DFT results

*MoO2Cl → *MoOCl + *O on Mo(110) predosed with oxygen to 8.0 atoms nm⁻², 1.12 nm² surface supercell / rev-vdW-DF2 (remark: this method missed its lab check on clean surfaces' barriers; the barrier may be too high, as the path starts above the reactants' lowest state; the saddle has no imaginary mode on a rigid slab; the layer rearranges into a higher form than its reference, and a lower one may exist) / ETS − E(separately adsorbed products): 0.66 eV / transition-state energy relative to that on the clean surface, both referenced to the gas phase: 1.52 eV